Simulation summary

At the DFT (r2SCAN) level, TiN (Fm-3m) (in tension along [111], other stresses relaxed) (remark: past the first instability in r2SCAN) shows a lateral strain ε_lat normal to the plane containing the load axis and [11̄0] at 17.5% longitudinal tensile strain of -2.9 %, a lateral strain ε_lat normal to the plane containing the load axis and [11̄0] at 20% longitudinal tensile strain of -3.2 %, a lateral strain ε_lat normal to the plane containing the load axis and [11̄0] at 22.5% longitudinal tensile strain of -3.3 %, a lateral strain ε_lat normal to the plane containing the load axis and [11̄0] at 25% longitudinal tensile strain of -3.5 %, a lateral strain ε_lat normal to the plane containing the load axis and [11̄0] at 27.5% longitudinal tensile strain of -3.6 % and a lateral strain ε_lat normal to the plane containing the load axis and [11̄0] at 30% longitudinal tensile strain of -3.7 %. At the RPBE//r²SCAN+rVV10 level, the reaction As (second layer) + Si (top layer) → As (top layer) + Si (second layer) (direct exchange between the top two layers; the two bonded atoms swap places directly, with no adatom or vacancy to help) on 2×1-reconstructed clean Si(001) (surface cell area 2.36 nm²) (remark: not checked against measurements; a bare dimer is flat rather than buckled in some state) shows a net energy change on reaction, ΔE of -0.87 eV. At the HSE06-D3(BJ)//r²SCAN+rVV10 level, the reaction Mo(MeCp)(CO)2(NO) → Mo(MeCp)(CO)(NO)* + CO (Mo(MeCp)(CO)2(NO) = dicarbonyl(methylcyclopentadienyl)(nitrosyl)molybdenum) on hydroxylated monoclinic ZrO2(-111), with 4.5 bridging OH per nm² (1.33 nm² cell) (remark: r2SCAN+rVV10 missed its lab check on barriers; a lower path may exist) shows an activation barrier from the adsorbed state of 1.00 eV and a TS energy relative to separated reactants of -0.22 eV. At the rev-vdW-DF2 level, the splitting of an AlF adsorbate into aluminum and fluorine adatoms on the Al₃Ti(110) face terminated by its aluminum layer (remark: this method missed its lab check) shows an activation barrier relative to the adsorbed reactant of 0.71 eV and a transition-state energy referenced to the vapor-phase reactant of -1.15 eV. According to r²SCAN+rVV10, wurtzite-structure GaN with 45.8% of its cation sites occupied by Sc (cell and ions relaxed to zero stress, one Ga₂₆Sc₂₂N₄₈ SQS cell, single ferroelectric domain) has a clamped-ion term e33^(0) of -0.84 C m⁻², an internal-strain contribution to the piezoelectric constant e33 of 3.08 C m⁻² and a clamped-ion elastic constant C33 of 327 GPa. At the scalar-relativistic r²SCAN level, an isolated neutral Li–Ge atom pair (lowest state found, a positive value means Ge is the positive end of the dipole) shows a permanent dipole moment (PDM) at R = 0.7 Å of -1.86 D, a permanent dipole moment (PDM) at R = 0.8 Å of -1.77 D, a permanent dipole moment (PDM) at R = 0.9 Å of -1.73 D, a permanent dipole moment (PDM) at R = 1 Å of -1.71 D, a permanent dipole moment (PDM) at R = 1.1 Å of -1.71 D and a permanent dipole moment (PDM) at R = 1.2 Å of -1.74 D. At the transition-state theory on RPBE//r²SCAN+rVV10 level, the reaction SiH4(g) → SiH3* + H* (dissociative adsorption) at the two atoms of one dimer (bare Ge and bare Ge) on clean Ge-terminated Si(001)-(2×1) (surface cell area 2.36 nm²) (remark: r2SCAN+rVV10 missed its lab check on barriers) shows a common logarithm of the barrier-crossing frequency per free site, in s⁻¹, from the gas at 1 Torr and 400 °C of -2.7, a common logarithm of the barrier-crossing frequency per free site, in s⁻¹, from the gas at 1 Torr and 600 °C of -1.3, a common logarithm of the barrier-crossing frequency per free site, in s⁻¹, from the gas at 1 Torr and 800 °C of -0.3 and a common logarithm of the barrier-crossing frequency per free site, in s⁻¹, from the gas at 1 Torr and 1000 °C of 0.3. At the scalar-relativistic ωB97M-V level, an isolated neutral Co–As atom pair (zero of energy at infinitely separated atoms, lowest electronic state obtained) (remark: not checked against measurements) shows an interaction potential at an internuclear distance of 0.6 Å of 781.7 eV, an interaction potential at an internuclear distance of 0.7 Å of 460.2 eV, an interaction potential at an internuclear distance of 0.8 Å of 274.1 eV, an interaction potential at an internuclear distance of 0.9 Å of 165.1 eV, an interaction potential at an internuclear distance of 1 Å of 98.80 eV and an interaction potential at an internuclear distance of 1.1 Å of 59.94 eV. According to DFT (r2SCAN), oxygen interstitial defect in amorphous In-Ga-Zn oxide of metal composition In:Ga:Zn = 4:2:3 (at a site where it rests at charge 0 as a peroxide ion, with O bonded to Zn at 1.91 Å, Zn at 2.05 Å, and O bonded to In at 2.13 Å, In at 2.28 Å, In at 2.52 Å) (remark: a learned potential made the glass; not checked against measurements, and a related check on crystals missed; the RPA puts such levels lower in energy; one site in one model) has an E_c − ε(2−/0) of 0.28 eV. At the LAK on r²SCAN geometries level, an O atom (neighbours Zn at 1.96 Å (which has 4 O), In at 2.12 Å (4 O), In at 2.19 Å (6 O), In at 2.56 Å (6 O); 2.78 Å from the defect) at an O vacancy holding one H (charge +1; as H on metal; the missing O was bonded to 3 In; nearest metals In at 1.8 Å, In at 2.1 Å, In at 3.5 Å, In at 3.6 Å and In at 3.6 Å) in amorphous In-Zn oxide (In:Zn = 2:1) (remark: such values missed their lab check; a learned potential made the glass; includes a lasting rearrangement of the glass) shows a NQCC C_Q for ¹⁷O of -2.75 MHz and an EFG asymmetry parameter η of 0.19. According to r²SCAN ΔSCF on r²SCAN+rVV10 geometries, a surface Al atom (bonded to 3 O, and to C of the adsorbate; 0.5 Å above the adsorbate-free surface's top heavy atom; one of 2 alike) beside intact adsorbed MgCp2 on clean (0001)-oriented α-Al₂O₃ surface (surface concentration Γ = 0.73 nm⁻²) (remark: its lab check passed, but had no case like this; partly dissociated, with a bond stretched by over 18%) has a XPS chemical shift of Al 2p3/2 from the substrate component of -0.61 eV, an initial-state Al 2p3/2 chemical shift referenced to the substrate signal of -0.61 eV and an Al 2p3/2 XPS shift due to final-state effects, measured from the substrate's own peak of 0.00 eV. According to scalar-relativistic CCSD(T), an isolated neutral Mo–Sn atom pair (head-on approach along the lowest potential curve found, at the stated c.m. energy) (remark: not checked against measurements) has a r_min(E = 3000 eV) of 0.501 Å. According to DFT (r2SCAN), a Ga atom (bonded to 4 O; 2.67 Å from the defect) at interstitial H (charge -1; as a hydroxyl; nearest metals Zn at 2.2 Å, In at 2.4 Å, In at 2.6 Å, Ga at 2.7 Å and Zn at 3.2 Å) in amorphous In-Ga-Zn-O (In:Ga:Zn = 4:1:1) (remark: not checked against measurements; a learned potential made the glass; the structure isn't a minimum in HSE06; metals trap two of the electrons, and in HSE06 such forms are almost never as stable as charge +1; includes a lasting rearrangement of the glass; without the cell's charged background, about 0.2 eV higher per unit of positive charge; with the core hole its sign may differ) has an initial-state Ga 1s core-level shift (CLS) from the mean Ga binding energy in the defect-free film of -0.06 eV and an initial-state Ga 1s core-level binding energy shift relative to the same atom in the defect-free structure of 0.06 eV. At the rev-vdW-DF2 level, the reaction Si2Cl6* → 2 SiCl3* on Si-terminated C54-TiSi2(111) (remark: not checked against measurements) shows a ΔE_rxn (species adsorbed separately) of -1.27 eV. At the HSE06 on r²SCAN geometries level, an H atom (of a hydroxyl; nearest O at 0.985 and 1.79 Å; its O has Ga at 1.85 Å (which has 4 O), Ga at 2.16 Å (5 O)) at an O vacancy holding two H (charge +2; as one H on metal and a hydroxyl; the missing O was bonded to 3 Ga; nearest metals Ga at 1.8 Å, Ga at 1.8 Å, Ga at 2.6 Å, Ga at 3.1 Å and Ga at 3.5 Å) in amorphous form of Ga₂O₃ (remark: such values missed their lab check, which had only other elements; a learned potential made the glass) shows an electric quadrupole coupling constant C_Q of the ²H nucleus of 0.230 MHz and an EFG asymmetry parameter η of 0.11. At the ωB97M-V//ωB97X-D3(BJ) level, the gas-phase dissociation Rh(MeCp)(C4H6)⁻ (rearranged) → Rh(MeCp)⁻ + 1,3-C4H6 (ligand: butadiene) (remark: not checked against measurements; the ion is at best metastable) shows a 0 K dissociation energy of 2.38 eV. According to hybrid DFT (HSE06), a substitutional copper impurity in diamond cubic elemental silicon (Fd3̄m, #227) (charge +1, spin 1, about C3v symmetry, nucleus: Si with 4 Si at 2.35 to 2.39 Å, 3.87 Å from the atom with the most spin, mean of 3 alike) (remark: the ground state is unsure) has a spin-up minus spin-down electron count in the atom's Voronoi cell of 0.016 electrons, a local s-channel spin population (PAW-sphere projection) of 0.001 electrons and a spin-up minus spin-down p occupation in the atom's PAW sphere of 0.007 electrons. At the HSE06 on r²SCAN+rVV10 geometries level, a free-standing (1̄01) slab of monoclinic (P21/c) HfO₂ with 8 cation layers (uncapped, biaxial strain: +1.5%) (remark: not checked against measurements; the k-mesh can miss a band edge) shows an IP (average of both sides) of 7.33 eV, an electron affinity referenced to the mean vacuum level of the two surfaces of 1.51 eV and a calculated E_gap (counting any surface states) of 5.8 eV. At the DFT (PBEsol) level, the band of the antisymmetric deformation of CH3 bonded to C (mixed with the scissor of CH2 bonded to two C; 2 modes per cell) at the reacting site after the step O-H* + Si(nPr)Cl3 → O-Si(nPr)Cl2* + HCl on α-cristobalite SiO2(101) with 4.9 single silanols per nm² (1.6 nm² cell) (remark: not checked against measurements; the product may have lower forms; rough, from few k-points) shows an infrared band strength per cell, summed over the two in-plane axes of 11 km/mol. According to hybrid DFT (HSE06), H interstitial near the nitrided SiO₂/4H-SiC interface on the polar faces (1.2 Å into the amorphous SiO2 from interface 2, the C face, (000-1), of 4H-SiC against nitrided SiO2, bonded to 1 N at charge +1, bonded to 1 C at charge -1, Fermi level at the VBM of 4H-SiC, against H2 molecules) (remark: one site in one model; probably a metastable form; not checked against measurements) has a formation energy (q = -1) of 1.64 eV. At the HSE06 (relaxed in HSE06) level, Cl_O in amorphous In-Ga oxide (In:Ga = 1:2) (oxygen site, original nearest neighbors: Ga 1.83 Å, In 2.06 Å, In 2.15 Å) (remark: a learned potential made the glass; not checked against measurements; one site in one model) shows an energy of the oxygen vacancy filling reaction with half a molecule of Cl₂ (defect charge 0 unfilled and +1 filled, Fermi level at the conduction band minimum, negative if favoured) of -0.89 eV and an energy of the oxygen vacancy filling reaction with half a molecule of Cl₂ (defect charge +2 unfilled and +1 filled, Fermi level at the conduction band minimum, negative if favoured) of -1.32 eV. At the r²SCAN+rVV10//rev-vdW-DF2 level, the reaction NH2NH* → NHNH* + H* on Ru(0001) precovered with 11.8 O per nm² (1.02 nm² cell) (remark: the same calculation in rev-vdW-DF2 missed its lab check on clean surfaces' barriers) shows an activation barrier relative to the adsorbed reactant of 1.80 eV, a reverse barrier referenced to the products adsorbed separately of 0.75 eV and an E_TS(covered) − E_TS(clean), both relative to the gas phase of 0.99 eV. According to r²SCAN+rVV10, polar orthorhombic (Pca21) ZrO2 with Ga on 12.5% of the cation sites and Ta on 12.5% of the cation sites (stress-free, one quasi-random Zr24Ga4Ta4O64 cell) has a volume/cation of 33.34 Å3 and a mean displacement of the anions along the polar axis from the cubic fluorite positions of 0.218 Å. According to DFT (r2SCAN), an O atom (bonded to 2 Ga and 1 Zn; 3.89 Å from the defect) at interstitial H (charge -1; as a hydroxyl; nearest metals Ga at 2.4 Å, Ga at 2.6 Å, Ga at 2.6 Å, Ga at 2.8 Å and Zn at 2.8 Å) in non-crystalline Ga-Zn oxide of metal composition Ga:Zn = 5:1 (remark: such values missed their lab check; a learned potential made the glass; it may ionize in a larger cell; metals trap two of the electrons, and in HSE06 such forms are almost never as stable as charge +1; includes a lasting rearrangement of the glass) has a NQCC C_Q for ¹⁷O of 5.49 MHz and an EFG asymmetry parameter η of 0.28.